First-principles data

| crystal | symmetry | functional | mean Bader basin volume (Sc) [Å³] | mean Bader basin volume (Au) [Å³] | mean Bader basin volume (Zn) [Å³] |
|---|---|---|---|---|---|
| Au₄Sc₃Zn₂ | Amm2 | DFT (r2SCAN) | 11.1 | 25.1 | 15.8 |